Computed values

LiVO2F2 (P21/c), metal: Li, start: crystal by r²SCAN => reduction limit against Li 3.73 V, capacity for Li of the first step of reduction 70 mAh/g, oxidation limit against Li 4.38 V, capacity for Li of the first step of oxidation 105 mAh/g
Li9Sm3Tl4 (C2), metal: Li by r²SCAN => reduction limit against Li 0.10 V, capacity for Li of the first step of reduction 27 mAh/g, oxidation limit against Li 0.16 V, capacity for Li of the first step of oxidation 60 mAh/g
PdTiF8 (Imm2), metal: Li by r²SCAN => reduction limit against Li 6.04 V, capacity for Li of the first step of reduction 58 mAh/g
MnF3 (C2221), metal: Li by r2SCAN+U => reduction limit against Li 4.36 V, capacity for Li of the first step of reduction 80 mAh/g